## MgScSn₂ (P4/mmm)
HSE06 results
remark: without LO-TO splitting
top zone-centre optical mode: 221 cm-1

## Br₂ClNbO (C2), -2.4% uniaxial strain along [100]
r²SCAN+D3(BJ) results
remark: without LO-TO splitting
top zone-centre optical mode: 656 cm-1

## AlCuPtRu (F4̄3m)
HISS results
remark: without LO-TO splitting
top zone-centre optical mode: 315 cm-1

## In2Ga2N3As (P3m1)
PET-MAD-S 1.6 (machine-learned potential) results
remark: without LO-TO splitting
top zone-centre optical mode: 647 cm-1

## Al₂BNP₂ (Cm)
MACE-MPA-0 (machine-learned potential) results
remark: without LO-TO splitting
top zone-centre optical mode: 641 cm-1

## BrI₅P₃Rh₃ (P31m)
PET-MAD-S 1.6+D3(BJ) (machine-learned potential) results
remark: without LO-TO splitting
top zone-centre optical mode: 431 cm-1

## ilmenite-type O₃TiZn, +1.5% uniaxial strain along [0001]
r2SCAN results
remark: without LO-TO splitting
top zone-centre optical mode: 703 cm-1

## Al₅N₂P₃ (Imm2)
PBEsol results
remark: without LO-TO splitting
top zone-centre optical mode: 688 cm-1

## CdNaRbSe₂ (I4̄m2)
SevenNet-0+D3(BJ) (machine-learned potential) results
remark: without LO-TO splitting
top zone-centre optical mode: 226 cm-1

## Mg2Ta2Ti (I4/mmm)
MACE-MPA-0 (machine-learned potential) results
remark: without LO-TO splitting
top zone-centre optical mode: 182 cm-1

## Nb4VRu (P4/mmm)
SevenNet-0 (machine-learned potential) results
remark: without LO-TO splitting
top zone-centre optical mode: 186 cm-1

## F₆RbTc (Fm3̄m)
SevenNet-0 (machine-learned potential) results
remark: without LO-TO splitting
top zone-centre optical mode: 586 cm-1

## Cu₄PdYb (F4̄3m)
MACE-MPA-0 (machine-learned potential) results
remark: without LO-TO splitting
top zone-centre optical mode: 271 cm-1

## Y3Pt2Zn (P4/mmm), on the lattice of Y3Co2Zn
r2SCAN results
remark: without LO-TO splitting
top zone-centre optical mode: 192 cm-1

## Al₂S₂Se (Cc), on the lattice of Ga2S2Se
PBEsol results
remark: without LO-TO splitting
top zone-centre optical mode: 494 cm-1

## Cd₂HgS₄Zn (P4̄m2)
GAM results
remark: without LO-TO splitting
top zone-centre optical mode: 276 cm-1

## Cd₃SSe₄Zn₂ (Imm2), +0.75% biaxial strain in the (001) plane
HSE06 results
remark: without LO-TO splitting
top zone-centre optical mode: 281 cm-1

## AlAs₄Ga₂In (Pmm2), +0.8% biaxial strain in the (100) plane
r2SCAN results
remark: without LO-TO splitting
top zone-centre optical mode: 369 cm-1

## CsI₆Rb₂Y (R3)
PET-MAD-S 1.6+D3(BJ) (machine-learned potential) results
remark: without LO-TO splitting
top zone-centre optical mode: 148 cm-1

## Mo₃SSe₇W (P3m1), at 3 GPa
GFN1-xTB (tight binding) results
remark: without LO-TO splitting
top zone-centre optical mode: 370 cm-1

## CsCl-type AlRu, +3% shear strain between [001] and [110]
PET-MAD-S 1.6 (machine-learned potential) results
remark: without LO-TO splitting
top zone-centre optical mode: 343 cm-1

## C₃Ta₂V₂ (R3m)
PBEsol results
remark: without LO-TO splitting
top zone-centre optical mode: 693 cm-1

## CdCu₂S₂SiTe₂ (C2)
HSE06 results
remark: without LO-TO splitting
top zone-centre optical mode: 485 cm-1

## GaHg₂Y₃ (P4/mmm), on the lattice of Y3Au2Ga
PET-OMat-S (machine-learned potential) results
remark: without LO-TO splitting
top zone-centre optical mode: 166 cm-1

## TiPtNiZn (I-4m2), -2.25% uniaxial strain along [100], other dimensions held
SevenNet-0 (machine-learned potential) results
remark: without LO-TO splitting
top zone-centre optical mode: 193 cm-1

## GeMg₂Rh₄Zr (P4/mmm)
HSE06 results
remark: without LO-TO splitting
top zone-centre optical mode: 356 cm-1

## Cl₆HfLi₂ (R3̄), -1% uniaxial strain along [11-20]
r²SCAN+D3(BJ) results
remark: without LO-TO splitting
top zone-centre optical mode: 335 cm-1

## BrS₂Sb₂ScSe₂ (C2/m), -1% uniaxial strain along [010]
HSE06+D3(BJ) results
remark: without LO-TO splitting
top zone-centre optical mode: 313 cm-1

## AgZn2Ga (R3m), +1.12% shear strain between [1-100] and [11-20]
PET-MAD-S 1.6 (machine-learned potential) results
remark: without LO-TO splitting
top zone-centre optical mode: 209 cm-1

## alpha-Ti, -2.4% biaxial strain in the (10-10) plane
GFN1-xTB (tight binding) results
remark: without LO-TO splitting
top zone-centre optical mode: 314 cm-1

## Cd₅Sr (P6/mmm)
LDA results
remark: without LO-TO splitting
top zone-centre optical mode: 161 cm-1

## GaInO₈P₂ (C2)
PBEsol results
remark: without LO-TO splitting
top zone-centre optical mode: 1139 cm-1